{"formula": "amorphous HfO2 with 6.7 OH/nm²", "case": "reaction HfCl4 → HfCl3* + Cl* at a full inhibitor layer of FC6H4NH2 (bound by FC6H4NH2 + OH* → C6H5NF* + H2O; 3.3 per nm²), less one molecule per cell,, in-plane cell area 1.19 nm², pressure of the gas 10 Pa", "xc": "transition-state theory on optB88-vdW//r2SCAN+rVV10", "remark": "not checked against measurements; one patch of a glass that a learned potential made; the product can fall back, so it assumes a further step that takes 1 s; with estimated vibrations", "common logarithm of the net per-site reaction rate in s⁻¹ at 150 °C, competition from other reactions ignored": -11.0, "common logarithm of the net per-site reaction rate in s⁻¹ at 250 °C, competition from other reactions ignored": -8.7, "common logarithm of the net per-site reaction rate in s⁻¹ at 350 °C, competition from other reactions ignored": -7.2}